First-principles data

Within PBEsol, MgMnSi (space group P4/nmm) (+1.2% uniaxial strain along [001]) is found to have a total energy per atom referenced to zero strain of 0.892 meV per atom and a uniaxial stress (tension positive) of 1.679 GPa.
Within r2SCAN+D3(BJ), C2H8ClN5O (space group P-1) (-1.5% uniaxial strain along [001]) is found to have a total energy per atom referenced to zero strain of 0.269 meV per atom and a uniaxial stress (tension positive) of -0.620 GPa.
Within EAM (force field), Fe₅Co₂Ni (space group Cmm2) (-2% uniaxial strain along [100]) is found to have a total energy per atom referenced to zero strain of 1.054 meV per atom and a uniaxial stress (tension positive) of -1.443 GPa.
La₃CuSnSe₇ (space group P6₃) (+1% biaxial strain in the (0001) plane) was studied in PET-OMAD-S (machine-learned potential), where its total energy per atom referenced to zero strain equals 1.181 meV per atom and its mean in-plane stress (negative in compression) equals 0.743 GPa.
Within PBEsol, In₂Al₅As₄Sb₃ (space group R3m) (+1.5% uniaxial strain along [0001]) is found to have a total energy per atom referenced to zero strain of 1.843 meV per atom and a uniaxial stress (tension positive) of 1.461 GPa.
Ta₃W (space group Immm) (+5.4% shear strain between [100] and [010]) was studied in PET-MAD-S 1.6 (machine-learned potential), where its total energy per atom referenced to zero strain equals 9.067 meV per atom and its shear stress σ_s equals 3.165 GPa.
ordered InTe₀.₅S₀.₅ (space group Ima2) (-1.2% biaxial strain in the (001) plane) was studied in PBEsol, where its total energy per atom referenced to zero strain equals 1.549 meV per atom and its mean in-plane stress (negative in compression) equals -0.739 GPa.
Within MACE-MPA-0 (machine-learned potential), tetragonal SrTiO3 (space group I4/mcm) (-3% biaxial strain in the (001) plane) is found to have a total energy per atom referenced to zero strain of 21.68 meV per atom and a mean in-plane stress (negative in compression) of -9.691 GPa.
CdZn₄Se₄Te (space group R3m) (+2% biaxial strain in the (0001) plane, other dimensions held) was studied in r2SCAN, where its total energy per atom referenced to zero strain equals 7.471 meV per atom and its mean in-plane stress (negative in compression) equals 2.411 GPa.
Zr₅Al₃ (space group I4/mcm) (-2.25% uniaxial strain along [001], other dimensions held) was studied in MACE-MPA-0 (machine-learned potential), where its total energy per atom referenced to zero strain equals 5.215 meV per atom and its uniaxial stress (tension positive) equals -3.675 GPa.
Within LDA, Cd3HgSe4 (space group Pm) (-3.6% biaxial strain in the (100) plane) is found to have a total energy per atom referenced to zero strain of 20.30 meV per atom and a mean in-plane stress (negative in compression) of -3.302 GPa.
Pb2CdBr6 (space group P-31m) (-1.5% uniaxial strain along [11-20], other dimensions held) was studied in r2SCAN+rVV10, where its total energy per atom referenced to zero strain equals 1.047 meV per atom and its uniaxial stress (tension positive) equals -0.574 GPa.
C6H8N10O10 (space group P-1) (+1% biaxial strain in the (001) plane, other dimensions held) was studied in r2SCAN+D3(BJ), where its total energy per atom referenced to zero strain equals 0.374 meV per atom and its mean in-plane stress (negative in compression) equals 0.611 GPa.
Within PBEsol, Ba₂UP₂O₁₀ (space group C2/m) (+0.75% biaxial strain in the (100) plane) is found to have a total energy per atom referenced to zero strain of 0.446 meV per atom and a mean in-plane stress (negative in compression) of 0.604 GPa.
Within PET-OMAD-S (machine-learned potential), NiAl₃ (space group Pmmm) (+1.6% biaxial strain in the (001) plane) is found to have a total energy per atom referenced to zero strain of 3.668 meV per atom and a mean in-plane stress (negative in compression) of 2.624 GPa.
Within PET-OMat-S (machine-learned potential), MgLu₃Rh₃Cu₂ (space group Amm2) (-0.8% biaxial strain in the (001) plane) is found to have a total energy per atom referenced to zero strain of 1.071 meV per atom and a mean in-plane stress (negative in compression) of -1.195 GPa.